{"formula": "NiSnSe4", "sg": "C2/m", "xc": "r2SCAN+rVV10", "electron occupation of the 3d subshell per nickel atom": 8.6, "centre of gravity of the occupied Ni 3d states with respect to the Fermi energy [eV]": -3.00, "electron occupation of the 5s subshell per tin atom": 1.3, "centre of gravity of the occupied Sn 5s states with respect to the Fermi energy [eV]": -8.32, "electron occupation of the 5p subshell per tin atom": 2.1, "electron occupation of the 4p subshell per selenium atom": 4.4}
{"formula": "YBiTeO6", "sg": "#163", "xc": "DFT-r2SCAN", "stiffness coefficient c11 [GPa]": 253, "stiffness coefficient c12 [GPa]": 124, "stiffness coefficient c13 [GPa]": 91.4, "stiffness coefficient c33 [GPa]": 129, "stiffness coefficient c44 [GPa]": 69.8, "stiffness coefficient c15 [GPa]": 12.0}
{"formula": "Mg3Rh3Sb", "sg": "#166", "xc": "DFT-r2SCAN", "volume-normalized absorption cross section of a small nanosphere in water (400–700 nm) [μm²/μm³]": 22, "volume-normalized absorption cross section of a small nanosphere in water (700–1350 nm) [μm²/μm³]": 5.0}
{"formula": "Mg4HfIn5", "sg": "P4/mmm", "xc": "DFT-r2SCAN", "intensity reflection coefficient at 450 nm [%]": 71, "intensity reflection coefficient at 550 nm [%]": 72, "intensity reflection coefficient at 633 nm [%]": 73, "intensity reflection coefficient at 650 nm [%]": 74}
{"formula": "V32N3", "sg": "#10", "xc": "DFT-r2SCAN", "stiffness coefficient c11 [GPa]": 287, "stiffness coefficient c12 [GPa]": 154, "stiffness coefficient c13 [GPa]": 180, "stiffness coefficient c22 [GPa]": 329, "stiffness coefficient c23 [GPa]": 147, "stiffness coefficient c33 [GPa]": 295}
{"formula": "Y2Ni2Al3", "sg": "#12", "xc": "DFT-r2SCAN", "total magnetic moment per atom [μB/atom]": 0.10}
{"formula": "C10H10BiBr5N2", "sg": "P-1", "xc": "r2SCAN+rVV10 shifted to the HSE06 gap", "theoretical absorption onset relative to the band gap [eV]": 0.35, "direct absorption edge (α = 10 μm⁻¹) [eV]": 4.38, "direct contribution to the absorption coefficient at 589 nm [per μm]": 0.00, "photovoltaic efficiency limit of a 0.5 μm film from direct optical transitions [%]": 10.1}
{"formula": "RuZn13", "sg": "#12", "xc": "DFT-r2SCAN", "ωp [eV]": 4.72, "rms band velocity at the Fermi level [×10⁵ m/s]": 7.40, "interconnect figure of merit ρλ [×10⁻¹⁶ Ω m²]": 17.7, "smallest intraband plasma frequency [eV]": 4.34, "largest principal plasma frequency [eV]": 5.20, "ρλ along the most favorable axis [×10⁻¹⁶ Ω m²]": 15.6}
{"formula": "Ba2Pt4Zn5", "sg": "#69", "xc": "DFT-r2SCAN", "theoretical electronic band gap Eg with SOC included [eV]": 0.00}
{"formula": "LiNpSn2Cl8", "sg": "#2", "xc": "r2SCAN+rVV10", "spontaneous magnetization [T]": 0.14}
{"formula": "La2PdCu3Sb4", "sg": "#115", "xc": "DFT-r2SCAN", "interband ε2 at 0.5 eV": 30, "interband ε2 at 0.75 eV": 27, "interband ε2 at 1 eV": 22, "interband ε2 at 1.25 eV": 21, "interband ε2 at 1.5 eV": 26, "interband ε2 at 2 eV": 21}
{"formula": "Yb6NpO12", "sg": "#148", "xc": "r2SCAN+U", "spontaneous magnetization [T]": 0.32}